Computed values

According to r2SCAN+D3(BJ), a 2D sheet of Sb2SeTe2 (space group R3m, rhombohedral) (1-layer slab) (remark: doubtful) has a conduction band minimum below the vacuum level of 4.03 eV. At the HSE06@PBE level, ordered Ga0.5Al0.5N (11-20) (space group P3m1, trigonal) (9.4 Å thick) shows a conduction band minimum below the vacuum level of 3.11 eV. According to DFT (PBE), MgCdZnTe3 (11-20) (space group P3m1, trigonal) (9.1 Å thick) has a conduction band minimum below the vacuum level of 3.67 eV. At the HSE06@PBE level, a sheet of MgCd2Cl6 (space group P-31m) (3 layers) shows a conduction band minimum below the vacuum level of 3.61 eV. At the PBE+D3(BJ) level, a 2D sheet of ordered AlTe0.5Se0.5 (space group R3m, rhombohedral) (2 monolayers) (remark: doubtful) shows a conduction band minimum below the vacuum level of 3.68 eV. According to DFT-LDA, a 2D sheet of ordered In0.5Ga0.5Se (space group P63mc, hexagonal) (2 monolayers) (remark: doubtful) has a conduction band minimum below the vacuum level of 4.59 eV. According to HSE06 hybrid DFT, a (100)-cut slab of YScN2 (around 8 Å thick, {110} surface in the parent cubic setting) has a conduction band minimum below the vacuum level of 2.41 eV. According to DFT (PBEsol), In3As2Sb (11-20) (space group P3m1, trigonal) (6.6 Å thick) has a conduction band minimum below the vacuum level of 4.53 eV. At the HSE06@PBE level, the (10-10) surface of InAlS3 (space group R-3) (3.7 Å film) shows a conduction band minimum below the vacuum level of 4.16 eV. At the vdW-DF-C09 level, a 2D sheet of Bi4Sb2S9 shows a conduction band minimum below the vacuum level of 5.35 eV. At the RPBE level, AlSb (110) (8.8 Å thick) shows a conduction band minimum below the vacuum level of 3.95 eV. Experiment gives it an electron affinity of 3.6 eV (single crystal, (110) face, 300 K). According to PW91, the (010) surface of Sn2GeSeTe2 (space group P21/m) (6.5 Å film) has a conduction band minimum below the vacuum level of 3.87 eV. At the DFT-LDA level, InGaAlAs3 (11-20) (space group P3m1, trigonal) (6.1 Å thick) shows a conduction band minimum below the vacuum level of 5.05 eV. At the DFT (PBEsol) level, ordered In0.5Al0.5N (110) (space group I-42d, tetragonal) (8.4 Å thick) shows a conduction band minimum below the vacuum level of 4.48 eV. At the r2SCAN meta-GGA level, monoclinic ZrO2 (001) (space group P21/c, monoclinic) (10.6 Å thick) (remark: doubtful: a label or description may not fit the structure that was computed) shows a conduction band minimum below the vacuum level of 3.08 eV. Experimentally, ZrO2 (phase not stated) has an electron affinity of 2.5 eV. According to PBE0@PBE, PbCdS2 (10-10) (space group R-3m, rhombohedral) (4.6 Å thick) has a conduction band minimum below the vacuum level of 3.24 eV. At the PBE+D3(BJ) level, a (100)-cut slab of ordered Mg0.8Zn0.2O (around 13 Å thick, {211} surface in the parent cubic setting) shows a conduction band minimum below the vacuum level of 4.05 eV. According to LAK, ordered Na2S0.5Se0.5 (101) (space group P4/mmm, tetragonal) (7.7 Å thick) has a conduction band minimum below the vacuum level of 1.48 eV. According to r2SCAN+D3(BJ), a sheet of Sb2Se2Te (space group R-3m) (1 layer) has a conduction band minimum below the vacuum level of 4.57 eV. At the DFT (PBE) level, the (010) surface of Cd3SSeTe (space group Imm2) (8.8 Å film) shows a conduction band minimum below the vacuum level of 4.26 eV. According to DFT (PBEsol), quartz-type GeO2 (0001) (9.6 Å thick) has a conduction band minimum below the vacuum level of 4.84 eV. According to DFT (PBE), the (11-20) surface of wurtzite AlAs (space group P63mc) (10.0 Å film) has a conduction band minimum below the vacuum level of 3.75 eV. When AlAs (zincblende, F-43m) is measured, the electron affinity is 3.51 eV (298 K). According to PW91, a 2D sheet of ordered W0.5Mo0.5Te1.5Se0.5 (remark: doubtful) has a conduction band minimum below the vacuum level of 3.69 eV. At the DFT (PBE) level, Cs2TiBrICl4 (100) (space group I4mm, tetragonal) (14.8 Å thick) shows a conduction band minimum below the vacuum level of 4.77 eV. At the DFT (PBE) level, thortveitite-type Mn2V2O7 (110) (5.1 Å thick) shows a conduction band minimum below the vacuum level of 4.87 eV. In the lab, Mn2V2O7 (phase not stated) shows an electron affinity of 3.9 eV (film, n-type, undoped, UPS and optical gap). At the HSE06 hybrid DFT level, a 2D sheet of BiSbSeTe2 (space group R3m, rhombohedral) (3 monolayers) (remark: doubtful) shows a conduction band minimum below the vacuum level of 4.69 eV. At the HSE06@PBE level, 4H-SiC (10-10) (5.4-Å-thick slab passivated with hydrogen) shows a conduction band minimum below the vacuum level of 1.52 eV. At the DFT (PBEsol) level, a 2D sheet of W3Te2S4 shows a conduction band minimum below the vacuum level of 3.57 eV. At the HSE06@PBE level, ordered Ge0.5Si0.5O2 (100) (space group Cmmm, orthorhombic) (9.1 Å thick) shows a conduction band minimum below the vacuum level of 4.67 eV. According to HSE06 hybrid DFT, a sheet of Ge2CrMoTe6 has a conduction band minimum below the vacuum level of 4.58 eV. At the rSCAN level, a (11-20)-cut slab of ordered In0.5Ga0.5N (thickness ≈ 8 Å, indices referred to the ordered cell, Sc substituted for the outermost In) shows a conduction band minimum below the vacuum level of 2.85 eV. At the HSE06 hybrid DFT level, a Hg-on-Ga substitution (Hg(Ga)) in a sheet of GaAlO3 (1 out of 7) (remark: doubtful) shows a conduction band minimum below the vacuum level of 8.75 eV.